Simulation summary

LiMgTlO3 in Imm2, #44; r²SCAN; electron effective mass: 0.27 electron masses
MgHgSeTe in Cm, #8; HSE06; electron effective mass: 0.09 electron masses
Cs2PbCl2Br2 in I4/mmm; r²SCAN; electron effective mass: 0.34 electron masses
PbMgSeTe in R3m, #160; r²SCAN (remark: doubtful); electron effective mass: 0.24 electron masses